DFT results

Within r2SCAN+rVV10 shifted to the HSE06 gap, GeOF2 [No. 4] is found to have a RI (long-wavelength limit) of 1.52, an ion-clamped dielectric constant of 2.32, an index of refraction at 589 nm of 1.53, a static electronic birefringence of 0.025, a Δn at 589 nm of 0.026 and an Abbe number (νd) of 67.
Within DFT (r2SCAN), InAu2La3 [No. 123] is found to have an ε2^inter(3 eV) of 7.1 and an ε2^inter(5 eV) of 7.8.
silver orthosilicate (Ag4SiO4) [No. 86] was studied in DFT (r2SCAN), where its elastic tensor component C11 equals 97.8 GPa, its elastic tensor component C12 equals 85.9 GPa, its elastic tensor component C13 equals 64.8 GPa, its elastic tensor component C33 equals 66.1 GPa, its elastic tensor component C44 equals 14.9 GPa and its elastic tensor component C66 equals 22.8 GPa.
SnPbAg2Cl6 [No. 146] was studied in r2SCAN+rVV10 shifted to the HSE06 gap, where its RI (long-wavelength limit) equals 2.04, its ion-clamped dielectric constant equals 4.16, its index of refraction at 589 nm equals 2.11, its static electronic birefringence equals 0.062, its Δn at 589 nm equals 0.073 and its Abbe number (νd) equals 21.
Within DFT (r2SCAN), GaNbNi2 [No. 194] is found to have a partial DOS of Ni 3d states at EF per eV and Ni atom of 0.58, a partial DOS of Nb 4d states at EF per eV and Nb atom of 0.83, a partial DOS of Ga 4s states at EF per eV and Ga atom of 0.009 and a partial DOS of Ga 4p states at EF per eV and Ga atom of 0.30.
MnVAs [No. 129] was studied in DFT (r2SCAN), where its real part of the dielectric function at 633 nm equals 1.4 and its imaginary part of the dielectric function at 633 nm equals 18.
Within DFT (r2SCAN), IrFe8Nb3 [No. 156] is found to have a n(Nb 4d) per atom summed over filled states of 4.3, a DOS-weighted average of E − EF over occupied Nb 4d states of -2.60 eV, a n(Fe 3d) per atom summed over filled states of 6.7, a DOS-weighted average of E − EF over occupied Fe 3d states of -2.69 eV, a n(Ir 5d) per atom summed over filled states of 8.0 and a DOS-weighted average of E − EF over occupied Ir 5d states of -3.20 eV.
UBeSrN3 [No. 11] was studied in DFT (r2SCAN), where its net spin moment equals 0.0 μB per atom.
Pt2BaSi2 [No. 15] was studied in DFT (r2SCAN), where its mean Bader atomic volume of barium equals 26.5 Å³, its mean Bader atomic volume of platinum equals 27.6 Å³ and its mean Bader atomic volume of silicon equals 13.1 Å³.
HfRhIrSn [I-4m2] was studied in DFT (r2SCAN), where its ε2^inter(0.5 eV) equals 47, its ε2^inter(0.75 eV) equals 24, its ε2^inter(1 eV) equals 21, its ε2^inter(1.25 eV) equals 27, its ε2^inter(1.5 eV) equals 27 and its ε2^inter(2 eV) equals 19.
Within r2SCAN+U, CuLaRbO3 [No. 12] is found to have a net spin moment of 0.0 μB per atom.
HgPbBaO2I2 [No. 8] was studied in r2SCAN shifted to the HSE06 gap+SOC, where its n(589 nm) at 44° from c equals 2.34, its index of refraction for b-polarized light (589 nm) equals 2.41 and its index of refraction at 11° to the a-axis for a wavelength of 589 nm equals 2.47.
Within DFT (r2SCAN), K3EuAs2O8 [No. 11] is found to have a calculated energy band gap of 0.6 eV.
Within r2SCAN+rVV10, CsLi3I4 [Pm] is found to have a formation enthalpy of -1.5 eV/atom.
Within DFT (r2SCAN), InRh2SrSi [No. 129] is found to have a perceptual lightness L* of 79, a redness (a*) of 4, a b* of 4 and a chroma (C*ab) of 6.
Sr2AlTaO6 [P4/mmm] was studied in DFT (r2SCAN), where its E(VB) − E(VB−1) equals 0.48 eV.
Sc2Y2O [No. 123] was studied in DFT (r2SCAN), where its reflection dip wavelength λ_dip equals 610 nm and its reflectance at the dip equals 44 %.
Within DFT (r2SCAN), GaY2Se [No. 63] is found to have an ε2^inter(3 eV) of 6.1 and an ε2^inter(5 eV) of 8.4.
Cu6Ba2As3 [No. 189] was studied in DFT (r2SCAN), where its ε2^inter(0.5 eV) equals 4.1, its ε2^inter(0.75 eV) equals 4.1, its ε2^inter(1 eV) equals 9.9, its ε2^inter(1.25 eV) equals 7.7, its ε2^inter(1.5 eV) equals 10 and its ε2^inter(2 eV) equals 15.
Within r2SCAN+rVV10 shifted to the HSE06 gap, C17H10F5FeNO [No. 4] is found to have a RI (long-wavelength limit) of 1.83, an ion-clamped dielectric constant of 3.35, an index of refraction at 589 nm of 1.90, a static electronic birefringence of 0.180, a Δn at 589 nm of 0.259 and an Abbe number (νd) of 14.
C13H13ClCuN2O3 [P-1] was studied in r2SCAN+rVV10, where its first-neighbor distance r(H–C) equals 1.08 Å, its first-neighbor distance r(C–O) equals 1.23 Å, its first-neighbor distance r(N–C) equals 1.32 Å, its closest C–C contact distance equals 1.37 Å, its first-neighbor distance r(Cu–O) equals 1.93 Å and its first-neighbor distance r(Cu–Cl) equals 2.28 Å.
Within r2SCAN+rVV10, Ce2LaI6 [No. 2] is found to have an electron band mass of 40.00 m₀.
Na3PoF [Pm-3m] was studied in r2SCAN shifted to the HSE06 gap+SOC, where its α at 589 nm (direct transitions only) equals 2.5 per μm and its ideal solar cell efficiency for a 0.5 μm thick absorber with direct absorption only equals 20.5 %.
Within r2SCAN shifted to the HSE06 gap, Pb3BaO4 [No. 190] is found to have a direct optical absorption onset E_onset at 1 μm⁻¹ of 2.95 eV, a calculated E_onset − Eg of 0.03 eV, a direct optical absorption onset E_onset at 10 μm⁻¹ of 3.98 eV, an α at 589 nm (direct transitions only) of 0.00 per μm and an ideal solar cell efficiency for a 0.5 μm thick absorber with direct absorption only of 5.0 %.
Within DFT (r2SCAN), Ni3MnSr2Ge4 [No. 115] is found to have a Bader partial charge averaged over Sr sites of 1.36 e, a Bader partial charge averaged over Mn sites of 0.51 e, a Bader partial charge averaged over Ni sites of -0.40 e and a Bader partial charge averaged over Ge sites of -0.51 e.
Within r2SCAN+rVV10, C11H12F2O4 [No. 5] is found to have a volume per atom of 9 Å3/atom.
Within DFT (r2SCAN), Al3Mn2Si2 [No. 8] is found to have a n(Mn 3d) per atom summed over filled states of 6.2, a DOS-weighted average of E − EF over occupied Mn 3d states of -1.58 eV, a n(Al 3p) per atom summed over filled states of 2.1, a DOS-weighted average of E − EF over occupied Al 3p states of -4.12 eV, a n(Si 3p) per atom summed over filled states of 2.8 and a DOS-weighted average of E − EF over occupied Si 3p states of -4.77 eV.
NpMnRbBr6 [No. 163] was studied in r2SCAN+U, where its Bader partial charge averaged over Rb sites equals 0.88 e, its Bader partial charge averaged over Mn sites equals 1.37 e, its Bader partial charge averaged over Np sites equals 2.01 e and its Bader partial charge averaged over Br sites equals -0.71 e.
Within DFT (r2SCAN), KSeF5 [No. 62] is found to have an electric field gradient Vzz at K of -0.62 ×10²¹ V/m², an asymmetry parameter η of the K EFG tensor of 0.85, an absolute value of the nuclear quadrupole coupling constant of potassium of 0.899 MHz, a highest K NQR frequency of 0.501 MHz, an electric field gradient Vzz at Se of -20.2 ×10²¹ V/m² and an asymmetry parameter η of the Se EFG tensor of 0.02.
Sc2WRh5B2 [P4/mbm] was studied in DFT (r2SCAN), where its n(Sc 3d) per atom summed over filled states equals 1.7, its DOS-weighted average of E − EF over occupied Sc 3d states equals -3.14 eV, its n(W 5d) per atom summed over filled states equals 4.8, its DOS-weighted average of E − EF over occupied W 5d states equals -3.18 eV, its n(Rh 4d) per atom summed over filled states equals 8.2 and its DOS-weighted average of E − EF over occupied Rh 4d states equals -3.70 eV.
Within DFT (r2SCAN), MgAu8Sn2 [Immm] is found to have an electric field gradient Vzz at Mg of 0.25 ×10²¹ V/m², an asymmetry parameter η of the Mg EFG tensor of 0.86, an absolute value of the nuclear quadrupole coupling constant of magnesium of 1.18 MHz, a highest Mg NQR frequency of 0.320 MHz, an electric field gradient Vzz at Sn of -3.63 ×10²¹ V/m² and an asymmetry parameter η of the Sn EFG tensor of 0.49.
Within r2SCAN+rVV10, Sn4Bi [P21/c] is found to have a worst-axis ρ0λ of 12.6 ×10⁻¹⁶ Ω m².